| crystal | case | functional | remark | result |
|---|---|---|---|---|
| Ru(0001), with a full layer of H in fcc hollows | Sn atom (in C6H18N3Sn; bonded to 3 N, and to Ru of the surface) of reacted Sn(NMe2)4 (split into C6H18N3Sn (on Ru) and C2H7N (with H from the slab, with no bond to the surface)), coverage 0.99 per nm² | r²SCAN+rVV10 | other products may be lower | length of the shortest tin–nitrogen bond 2.05 Å; largest bond length d(Sn–N) 2.27 Å; Sn(adsorbate)-Ru(surface) bond distance 2.73 Å; height z (z = 0 at the top heavy atom of the adsorbate-free surface) 2.8 Å |
| bare Rh(111) | Sn atom (in C6H18N3Sn; bonded to 3 N, and to Rh of the surface) of reacted Sn(NMe2)4 (split into C6H18N3Sn (on Rh) and C2H6N (on Rh)), coverage 1.01 per nm² | r²SCAN+rVV10 | other products may be lower | length of the shortest tin–nitrogen bond 2.07 Å; largest bond length d(Sn–N) 2.18 Å; Sn(adsorbate)-Rh(surface) bond distance 2.50 Å; height z (z = 0 at the top heavy atom of the adsorbate-free surface) 2.3 Å |
| NiAl(110) (clean surface) | Sn atom (bonded to 4 N, and to Ni of the surface) of intact adsorbed Sn(NMe2)4, surface coverage 1.08 nm⁻² | r²SCAN+rVV10 | partly dissociated, with a bond stretched by over 18% | length of the shortest tin–nitrogen bond 2.06 Å; largest bond length d(Sn–N) 2.45 Å; Sn(adsorbate)-Ni(surface) bond distance 2.48 Å; height z (z = 0 at the top heavy atom of the adsorbate-free surface) 2.3 Å |
| gaseous tetrakis(ethylmethylamido)tin (Sn(NEtMe)4) | Sn atom (bonded to 4 N), gas phase, single molecule | r²SCAN+rVV10 | - | length of the shortest tin–nitrogen bond 2.02 Å; largest bond length d(Sn–N) 2.06 Å |
| amorphous SiO₂ surface at a coverage of 4.1 Si-CH₃ groups per nm² | Sn atom (in a molecule with no bond to the surface; bonded to 4 N) of intact adsorbed Sn(NMe2)4, surface coverage 0.69 nm⁻² | r²SCAN+rVV10 | one small patch, and a learned potential made the glass | length of the shortest tin–nitrogen bond 2.02 Å; largest bond length d(Sn–N) 2.03 Å; height z (z = 0 at the top heavy atom of the adsorbate-free surface) 1.8 Å |
| bare amorphous InGaZnO4 | Sn atom (bonded to 4 N, and to 2 O of the surface) of intact adsorbed Sn(NMe2)4, coverage 0.86 per nm² | r²SCAN+rVV10 | one small patch, and a learned potential made the glass | length of the shortest tin–nitrogen bond 2.07 Å; largest bond length d(Sn–N) 2.39 Å; shortest Sn–O bond length to the surface 2.08 Å; d_max(Sn–O) to the surface 2.28 Å; height z (z = 0 at the top heavy atom of the adsorbate-free surface) 0.5 Å |
| β-Si₃N₄ (0001) with surface densities of 6.0 nm⁻² for NH₂ and 6.0 nm⁻² for NH | Sn atom (in C6H18N3Sn; bonded to 3 N, and to N of the surface) of the adsorbed product of the step N-H* + Sn(NMe2)4 → N-Sn(NMe2)3* + HNMe2, surface coverage 0.67 nm⁻² | r²SCAN+rVV10 | the product may have lower forms | length of the shortest tin–nitrogen bond 2.04 Å; largest bond length d(Sn–N) 2.07 Å; Sn(adsorbate)-N(surface) bond distance 2.01 Å; height z (z = 0 at the top heavy atom of the adsorbate-free surface) 1.9 Å |